Calculated properties

Task: estimate the GGA-PBEsol result for Au5Al (space group P4/mmm) (+1.6% biaxial strain in the (001) plane) (remark: doubtful).
Answer: strain energy 4.082 meV atom⁻¹